First-principles data

When Gd_Sc in cubic scandium oxide (24d Wyckoff site with 6 oxygen neighbors, average site–O distance 2.12 Å) is calculated with HSE (remark: this charge state isn't settled), the distance from the Gd atom to its nearest neighbour, O (charge +2) is 2.14 Å and the displacement of the Gd atom from the lattice site (charge +2) is 0.05 Å.